DFT results

## amorphous In-Zn oxide (In:Zn = 1:2), O atom (neighbours Zn at 1.89 Å (which has 3 O), Zn at 1.96 Å (4 O), Zn at 2.00 Å (4 O), Zn at 2.05 Å (4 O); 3.11 Å from the defect) at an O vacancy (charge 0; the missing O was bonded to 2 In and 2 Zn; nearest metals In at 1.5 Å, Zn at 1.9 Å, Zn at 2.4 Å, In at 2.5 Å and Zn at 2.9 Å), 1 eV broadening, energy scale calibrated to ZnO's measured peak
r2SCAN with half a core hole results
remark: not checked against measurements; a learned potential made the glass; includes a lasting rearrangement of the glass
peak absorption cross section at the oxygen K edge (1st peak out of 2): 1.30 Mb
peak absorption cross section at the oxygen K edge (2nd peak out of 2): 0.60 Mb

## clean Ru(0001), C atom (in C8H24N4Ta; bonded to 3 H and N; one of 8 alike) of the adsorbed product of the step Ta(NMe2)5 → Ta(NMe2)4* + NMe2*, coverage 0.99 per nm²
RPBE ΔSCF on r2SCAN+rVV10 geometries results
remark: not checked against measurements; the product may have lower forms
C 1s binding energy plus the adsorbate-free surface's work function, minus the 1s binding energy of C bonded to 3 H and N in gas-phase Ta(NMe2)5: -0.09 eV

## N2H4 adsorbed on fluorinated anatase TiO2(101), with 5.2 terminal F and 5.2 bridging F per nm², coverage 0.86 per nm², intact
HSE06-D3//r2SCAN+rVV10 results
remark: not checked against measurements
adsorption energy E$_{ads}$ (negative = exothermic): -0.86 eV

## amorphous In-Ga oxide (In:Ga = 1:5), Ga atom (bonded to 4 O; 2.87 Å from the defect) at an O vacancy holding one H (charge +1; as H on metal; the missing O was bonded to 1 In and 2 Ga; nearest metals Ga at 1.6 Å, In at 2.3 Å, Ga at 2.7 Å, Ga at 2.9 Å and Ga at 3.2 Å)
DFT-r2SCAN results
remark: not checked against measurements; a learned potential made the glass; includes a lasting rearrangement of the glass; without the cell's charged background, about 0.2 eV higher per unit of positive charge; with the core hole its sign may differ
initial-state ΔBE(Ga 1s) vs. the Ga mean in the defect-free film: 0.16 eV
initial-state Ga 1s core-level binding energy shift relative to the same atom in the defect-free structure: 0.38 eV

## β-Ga2O3 (space group C2/m), Tc on Ga's site, charge +3, spin 1/2, on the Ga site with 4 O at a mean 1.84 Å, about Cs symmetry, nucleus: Tc with 4 O at 1.73 to 1.76 Å, part of the defect and with the most spin
DD-PBE0 on HSE06 geometries results
integrated spin magnetization in the atom's Voronoi volume: 0.696 electrons

## tantalum(III) nitride (space group P-6m2), vacancy-assisted cadmium migration, on Ta's site, paired with a vacancy of Ta
optB86b-vdW on r2SCAN geometries results
remark: the same calculation in r2SCAN missed its lab check
diffusion activation energy at constant vacancy concentration: 2.84 eV

## Al-doped, O-deficient anatase TiO$_2$ (4 Al_Ti + 2 V_O in 16 f.u.), lowest arrangement found, stress-free, space group P-1, the ideal anatase cell's axes a ≤ b
r2SCAN+rVV10 results
remark: this method missed its lab check; a lower form of the anatase cell exists
soft-mode fraction of the ionic dielectric constant along c: 0.18

## iridium(IV) oxide (space group P4$_2$/mnm), vacancy-assisted potassium migration, on Ir's site, paired with a vacancy of Ir
DFT-r2SCAN results
remark: not checked against measurements; a structure wasn't relaxed in its final electronic state; an upper bound; activation energies built on it missed their lab check
barrier to long-range 3D migration: 4.93 eV
peak energy of the highest impurity–vacancy exchange step, measured from the most strongly bound impurity–vacancy pair: 2.05 eV